Calculated properties

With r2SCAN+rVV10, we obtain for (Y, V)-codoped t-Hf₀.₅Zr₀.₅O₂ (P42/nmc) with dopants on 9.38% and 9.38% of cation sites, respectively (fully relaxed, single Hf₁₃Zr₁₃Y₃V₃O₆₄ SQS) an ECN of V of 4.0, a mean bond distance of V to its bonded neighbours of 1.756 angstrom, an ECN of O of 2.9 and a mean bond distance of O to its bonded neighbours of 2.067 angstrom.
Calculations on the band of the Si-O stretch of OH bonded to Si (mixed with the motion of the slab's own bonds; bend of OH bonded to Si; the 2nd highest in wavenumber of 3 such; 2 modes per cell) at the reacting site after the step O-H* + HfCl4 → O-HfCl3* + HCl on α-quartz SiO₂(101̄0) with a vicinal OH density of 7.6 per nm² (1.3 nm² surface cell) with r2SCAN+rVV10 (remark: the product may have lower forms) yield an average length of the stretching bonds of 1.630 angstrom and an axial component of the bond's Cartesian interatomic force constant of 25.7 eV/Å².
With CCSD(T)//ωB97X-D3(BJ), we obtain for the gas-phase dissociative ionization e⁻ + TiCl3(NMe2) → TiCl3 + NMe2⁺ (rearranged) + 2 e⁻ (remark: not checked against measurements; some of this molecule's thresholds have a large triples correction) a thermodynamic threshold (T = 0 K) of 9.16 eV.
Calculations on the O atom (of those within 4 Å) whose 1s level changes most at an O vacancy (charge +2) in amorphous In-Ga-Zn oxide (In:Ga:Zn = 1:3:6) with LAK on r2SCAN geometries (remark: such values missed their lab check; a learned potential made the glass; some sites aren't minima in HSE06; most sites include a lasting rearrangement of the glass) yield a mean absolute ¹⁷O NQCC (C_Q) of 37 oxygen sites of 3.31 MHz, a lowest absolute value of C_Q(¹⁷O) across 37 sites of 1.48 MHz, a greatest magnitude of C_Q = e²qQ/h for ¹⁷O among 37 sites of 5.88 MHz, a standard deviation (1σ) of the magnitude of the ¹⁷O quadrupolar coupling constant C_Q over 37 sites of 1.19 MHz, a mean absolute ¹⁷O NQCC (C_Q) for the 4 sites with a first coordination shell of 2 Ga and 1 Zn of 4.74 MHz and a mean absolute ¹⁷O NQCC (C_Q) for the 3 sites with a first coordination shell of 2 Ga and 2 Zn of 3.28 MHz.
Calculations on the band of the Ti-Cl stretch of Cl bonded to Mo and Ti (one mode per cell) at the reacting site after the step TiCl2* → TiCl* + Cl* (earlier: TiCl4 dissociates at its bond to Cl, then the fragment gives Cl to the face) on bare (110)-oriented Mo (1.1 nm² surface cell) with GGA-PBEsol (remark: not checked against measurements; the product may have lower forms) yield an IR band intensity per simulation cell (electric field along the surface normal) of 3.8 km/mol.
Calculations on W substituting for Sc at the coincidence interface of Al3Sc(111) with N-terminated WC-type TaN(0001) (substituting on the most compressed Sc site, one solute atom per 0.87 nm², matched at 1:4 surface cells, rotated by 0°, TaN strained by -1.6% and -1.6%) with r²SCAN (remark: not checked against measurements; an idealized interface, with no sites tried inside the TaN) yield a ΔE_seg from a substitutional site in bulk Al₃Sc (negative = attractive) of 0.62 eV.
With r²SCAN, we obtain for an O atom (bonded to 2 In and 1 Ga; 3.28 Å from the defect) at an O vacancy holding two H (charge 0; as two H on metals; the missing O was bonded to 2 In and 1 Ga; nearest metals Ga at 1.9 Å, In at 2.0 Å, In at 2.1 Å, In at 3.4 Å and In at 3.8 Å) in amorphous In-Ga oxide (In:Ga = 2:1) (remark: not checked against measurements; a learned potential made the glass; the structure isn't a minimum in HSE06; includes a lasting rearrangement of the glass; with the core hole its sign may differ) an initial-state contribution to the O 1s binding energy shift from the average over O atoms in the defect-free film of 0.04 eV and an initial-state ΔBE(O 1s) vs. the same atom without the defect of 0.08 eV.
Calculations on the reaction HfBr4* + H* → HfBr3* + HBr* on Hf/N-terminated HfN(100) with rev-vdW-DF2 (remark: this method missed its lab check; freeing the products takes more than this barrier; a reactant or product has no intact minimum) yield an energy barrier measured from the isolated adsorbed reactants of 3.23 eV.